Calculated properties

Compound, System, Theory, Remark, Result
gaseous SeMePh, name: methyl(phenyl)selenium, PBE0-D3(BJ)//ωB97X-D3(BJ), not checked against measurements; the ion is at best metastable, adiabatic EA with the anion optimized to a complex of weakly interacting fragments -0.21 eV; vertical detachment energy of the anion (weakly bound fragments) 2.29 eV
gaseous TaH2, name: tantalum dihydride, r2SCAN-D4//ωB97X-D3(BJ), "not checked against measurements; a ground state's spin is unsure; this method's vertical and adiabatic electronic energies are in an impossible order, so at least one is poor", adiabatic electron affinity EA_ad 0.77 eV
gaseous PMe(NEtMe), name: (ethylmethylamido)(methyl)phosphorus, ωB97M-V//ωB97X-D3(BJ), not checked against measurements, adiabatic electron affinity EA_ad 0.51 eV
gaseous RhO2, name: rhodium dioxide, B2GP-PLYP-D3(BJ)//ωB97X-D3(BJ), this method's mean absolute error is over its lab check's limit, adiabatic electron affinity EA_ad 2.45 eV
gaseous Ti(tBu)(OMe)2, name: (tert-butyl)dimethoxotitanium, ωB97M-V//ωB97X-D3(BJ), not checked against measurements; a ground state's spin is unsure, AEA (anion rearranges) 0.31 eV
gaseous InBr3(C2H4), name: tribromo(ethylene)indium, B2GP-PLYP-D3(BJ)//ωB97X-D3(BJ), not checked against measurements, adiabatic EA with the anion optimized to a complex of weakly interacting fragments 2.01 eV; vertical detachment energy of the anion (weakly bound fragments) 3.37 eV
gaseous HfH2, name: hafnium dihydride, CCSD(T)//ωB97X-D3(BJ), -, adiabatic electron affinity EA_ad 0.67 eV
gaseous SnMe2(NiPr2), name: (diisopropylamido)dimethyltin, ωB97M-V//ωB97X-D3(BJ), not checked against measurements, adiabatic electron affinity EA_ad 1.77 eV
gaseous SiCpF2, name: (cyclopentadienyl)difluorosilicon, r2SCAN-D4//ωB97X-D3(BJ), not checked against measurements, adiabatic electron affinity EA_ad 2.06 eV; vertical detachment energy (VDE) of the anion 2.80 eV
gaseous Ru(C2H4)(CO)4, name: tetracarbonyl(ethylene)ruthenium, PBE0-D3(BJ)//ωB97X-D3(BJ), not checked against measurements, adiabatic EA with the anion optimized to a complex of weakly interacting fragments 0.82 eV; vertical detachment energy of the anion (weakly bound fragments) 2.54 eV
gaseous CoCl(NCMe), name: (acetonitrile)chlorocobalt, ωB97M-V//ωB97X-D3(BJ), not checked against measurements; spin-contaminated, AEA (anion rearranges) 0.90 eV
gaseous InMe3(OMe2), name: (dimethyl ether)trimethylindium, CCSD(T)//ωB97X-D3(BJ), not checked against measurements; the ion is at best metastable; a dipole-bound anion wouldn't show in this basis, adiabatic EA with the anion optimized to a complex of weakly interacting fragments -0.09 eV